r2SCAN+rVV10 gives a Si atom (bonded to 2 H and 2 Cl) of intact adsorbed SiH2Cl2 on bare anatase TiO2(101) (coverage 0.86 per nm²) (remark: at best metastable, as a reacted form is lower) a r(Si-H) of 1.47 Å, a r(Si-Cl) of 2.06 Å and a vertical position with respect to the top non-H surface atom prior to adsorption of 2.5 Å. r2SCAN+rVV10 predicts that a Si atom (in C4H13N2Si; bonded to H and 2 N, and to N of the surface) of reacted SiH(NMe2)3 (split into C4H13N2Si (on Ga and N) and C2H6N (on Ga)) on bare GaN(10-10) (coverage 1.01 per nm²) (remark: other products may be lower) has a r(Si-H) of 1.47 Å, a minimum Si–N bond length of 1.71 Å, a d_max(Si–N) of 1.89 Å, an interatomic distance of the Si-N bond (adsorbate to substrate) of 1.75 Å and a vertical position with respect to the top non-H surface atom prior to adsorption of 1.8 Å. r2SCAN+rVV10 gives a Si atom (bonded to 2 H and 2 I) of intact adsorbed SiH2I2 on non-crystalline Al2O3 carrying 7.2 fluorine atoms per nm² of surface (adsorption density 0.90 nm⁻²) (remark: one small patch, and a learned potential made the glass; the surface is metastable, as it has a lower form) a r(Si-H) of 1.47 Å, a minimum Si–I bond length of 2.42 Å, a d_max(Si–I) of 2.49 Å and a vertical position with respect to the top non-H surface atom prior to adsorption of 1.2 Å. r2SCAN+rVV10 gives a surface Si atom (bonded to H, Si and Ge, and to Cl of the adsorbate; 0.1 Å below the adsorbate-free surface's top heavy atom) beside reacted InCl3 (inserted into a surface Ge-Si bond) on Si0.5Ge0.5(100)(2×1) surface with one hydrogen atom bonded to each end of every dimer (adsorption density 0.82 nm⁻²) (remark: one random arrangement of the alloy; other products may be lower) a r(Si-H) of 1.49 Å, a length of the Si–Si bond of 2.35 Å, a r(Si-Ge) of 2.39 Å and a Si(surface)-Cl(adsorbate) bond distance of 2.12 Å.